Computed values

| Crystal | Space group | System | Method | Remark | Result | experiment |
|---|---|---|---|---|---|---|
| layered alpha-lithium metaaluminate | - | Pb_Al, under +1% of biaxial strain in the (0001) plane ({111} on the underlying cubic axes), 1 in 13 | PBEsol | - | a 2.831 Å; unit-cell edge length c 14.38 Å; avg. dopant–NN distance (6 neighbors) 2.215 Å; relative change in volume per atom 1.589 % | - |
| TaNb2N3 | P-6m2 | O_N (next to 6 Nb), 16.7% O | PBEsol | doubtful | electronic density of states near the Fermi level (within about 0.4 eV) 0.239 states/eV per atom | - |
| (001)-oriented MoPt2 surface | Immm | 4.1 Å film | optB88-vdW | doubtful: it includes the strain energy of another functional's geometry | E_surf 2.55 J/m² | - |
| Ge3Si2C | Imm2 | - | PBEsol | - | electronic density of states near the Fermi level (within about 0.4 eV) 0.072 states/eV per atom | - |
| (110)-oriented MoOS surface | F-43m | 5.9 Å film | PBE | - | E_surf 0.39 J/m² | - |
| (001)-oriented MnP-type nickel monosilicide surface | - | 8.4 Å film | PBE | - | workfunction 4.45 eV | NiSi (Pnma): work function 4.82 eV |
| ZnS | - | (110) film, about 10 Å thick | BLYP+U | - | electron affinity (EA) 3.29 eV | - |
| GeCrTe3 | - | Al substituting for Ge in a sheet, 1 in 6 | PBEsol | - | a 6.728 Å; geometric thickness (center to center of the outermost atoms) 3.483 Å; avg. dopant–NN distance (4 neighbors) 2.556 Å; relative variation of the area per atom -1.723 % | - |
| ordered Sn0.5Si4.5C | Cm | - | PBEsol | - | mean atomic volume 16.4 A^3/atom | - |
| BaSrCuO3 | Imm2 | - | SevenNet-l3i5 (machine-learned potential) | - | E_f -2.00 eV per atom | - |
| Zr4GaAlC2 | P-6m2 | neutral V_Zr (site 2 of 2), 32-atom cell | PBE | - | electronic density of states near the Fermi level (within about 0.4 eV) 0.515 states/eV per atom | - |
| rhombohedral antimony(III) selenide | - | sheet, 2 layers | MACE-MPA-0+D3(BJ) (machine-learned potential) | - | cleaving energy 0.37 J/m² | - |
| CdHg5Te6 | P31m | neutral Cd_Te (site 2 of 3), 36-atom cell, from the pure elements | PBE | doubtful: it includes the strain energy of another functional's geometry | defect formation enthalpy ΔHf 1.48 eV | - |
| SiS2 (silicon(IV) sulfide) | - | sheet | HSEsol | - | electron affinity (EA) 2.80 eV | - |
| (100)-oriented ordered Mg0.5Zn0.5O surface | Pmn21 | 9.9 Å film | PBE | - | electron affinity (EA) 3.69 eV | - |
| rock-salt indium(III) phosphide | Fm-3m | - | PBEsol | - | calculated E_gap 0.00 eV | InP (phase not stated): band gap 1.41 eV (77 K, direct) |
| ScVGe4 | F222 | - | LDA | - | electronic density of states near the Fermi level (within about 0.2 eV) 0.424 states/eV per atom | - |
| (11-20)-oriented InGaAlN3 surface | P3m1 | 8.2 Å film | PBE+D3 | - | electron affinity (EA) 4.36 eV | - |
| (100)-oriented ordered NiGe0.5Si0.5 surface | Pmn21 | 5.1 Å film | optB88-vdW | - | electronic density of states near the Fermi level (within about 0.2 eV) 0.520 states/eV per atom | - |
| CdMg2ZnSe4 | P-42m | - | WC | - | me* 0.13 m₀ | - |
| (10-10)-oriented Ru2B3 surface | P63/mmc | 7.5 Å film | PBEsol | - | average nearest-neighbor distance 1.992 Å; vertical distance between the film's topmost and bottommost nuclei 5.656 Å; closest atom–atom distance 1.752 Å | - |
| (10-10)-oriented ordered Hg0.5Zn0.5S surface | P63mc | 3.4 Å film | HSE06 | - | calculated smallest valence-to-conduction band gap at the same k-point 2.361 eV | - |
| chalcopyrite BeSiAs2 | I-42d | (110) surface, 3.8 Å film | r2SCAN | - | E_surf 0.79 J/m² | - |
| HfMoN2 | P-6m2 | - | PET-OMAD-S (machine-learned potential) | - | mean atomic volume 10.7 A^3/atom | - |